compound; space group; case; functional; remark; electron effective mass m* [m_e]
CsPbBrCl2; P4/mmm; -; GLLB-SC; -; 0.26
trigonal In3ScAl2N6; P31m; -1.6% strain applied along the [11-20] axis; PBE; -; 0.19
orthorhombic HfZrTi2S8; Cmm2; under biaxial strain of +2% in the (001) plane; r2SCAN; doubtful; 0.54
monoclinic In2Al2S5O; C2; +1% strain applied along the [100] axis; PBE; -; 0.14
monoclinic ScYAl4N6; Cm; -; PBE; -; 0.79
orthorhombic silicon diselenide; -; under biaxial strain of +3% in the (100) plane; LDA; doubtful: it relaxed to a cell whose proportions differ from the given one's by over 8%; 0.50
orthorhombic LuSc2F9; Cmmm; -; PBE; doubtful; 2.59
WMoSe2Te2; P3m1; -; MS2; -; 0.54
cubic germanium tetrabromide; P-43m; under biaxial strain of +1.5% in the (001) plane; LAK; doubtful; 0.53
tetragonal Ti3Pt3Ge2Si; I-4m2; +4.5% (001) biaxial strain, out-of-plane dimension fixed; PBE; doubtful; 0.56
HfZrTi2O8; Imm2; -; PBEsol; -; 1.18
tetragonal BaSrHf2O6; P4/mmm; under biaxial strain of -2% in the (100) plane; PBEsol; -; 0.45
InGaO3; Cm; +3% uniaxial strain along [010], other dimensions held; PBE+D3; -; 0.15
GeSn5N8; F-43m; -; r2SCAN; -; 0.12
tetragonal SrSnO2; P4mm; -; TASK; -; 0.60
SrAgSeCl; P4/nmm; -; PBE; -; 0.22